Simulation summary

formula	symmetry	case	theory	remark	E_surf [J/m^2]	expt.
trigonal Al₂NP(112̄0) surface	P3m1, #156	5.2 Å thick film	PET-OMat-S (machine-learned potential)	-	0.68	-
orthorhombic AuCuSn₈(100) surface	C222, #21	9.7 Å thick film	WC	doubtful: it includes the strain energy of another functional's geometry	0.78	-
MoPt2-type VPt₂(110) surface	-	8.9 Å thick film	PET-OMat-S (machine-learned potential)	-	1.89	-
alpha-lithium oxide(111) surface	-	8.0 Å thick film	MACE-MPA-0 (machine-learned potential)	-	0.44	-
tetragonal lithium nitride hydride(001) surface	I4₁/a, #88	4.9 Å thick film	CHGNet 0.3.0 (machine-learned potential)	-	0.48	-
tetragonal Ni₃IrGe₂Si₂(100) surface	I4mm, #107	4.6 Å thick film	DFT (PBE)	-	0.95	-
tetragonal YInN₂(001) surface	I4₁/amd, #141	11.6 Å thick film	DFT-LDA	doubtful: it includes the strain energy of another functional's geometry	1.27	-
hcp silver(0001) surface	P6₃/mmc, #194	9.7 Å thick film	WC	doubtful: it includes the strain energy of another functional's geometry	0.97	Ag (Fm-3m): mean surface energy 1.12 J/m² (solid at melting point)
heazlewoodite (nickel subsulfide)	-	(0001) slab, 9.3 Å thick film	DFT (PBE)	doubtful: it includes the strain energy of another functional's geometry	1.22	-
orthorhombic ordered PtGe₀.₅Si₀.₅(100) surface	Pmn2₁, #31	5.4 Å thick film	DFT (PBEsol)	-	1.53	-
orthorhombic calcium plumbate(010) surface	Pbam, #55	9.7 Å thick film	MS2	doubtful: it includes the strain energy of another functional's geometry	1.14	-
monoclinic InGaAlN₃(001) surface	P2₁, #4	4.9 Å thick film	PET-OMAD-S+D3(BJ) (machine-learned potential)	-	2.43	-
trigonal BaTaSbO₆(112̄0) surface	P312, #149	5.4 Å thick film	SevenNet-0 (machine-learned potential)	-	0.72	-
tetragonal potassium tetrachloroaurate(100) surface	I4/mcm, #140	10.6 Å thick film	PW91	doubtful: it includes the strain energy of another functional's geometry	0.07	-
L10 iron palladium(110) surface	-	3.8 Å thick film	MEAM (force field)	-	2.02	-
hexagonal ZrSiC₂(112̄0) surface	P6₃mc, #186	4.9 Å thick film	PET-OMat-S (machine-learned potential)	doubtful: the cells may differ in a second way, such as a distortion that only some of them made, so their differences needn't come from the stated change	1.27	-